{"formula": "ordered CaTe0.2Se0.8", "sg": "I4/m, No. 87", "xc": "HSE", "calculated band gap [eV]": 2.78}
{"formula": "Lu(TeO3)F", "sg": "P21/m", "xc": "HSE", "calculated band gap [eV]": 4.48}
{"formula": "AgPb2US5", "sg": "Cmc21, No. 36", "xc": "r2SCAN+rVV10", "calculated band gap [eV]": 0.82}
{"formula": "K4La3ScS8", "sg": "R-3m", "xc": "HSE", "calculated band gap [eV]": 3.12}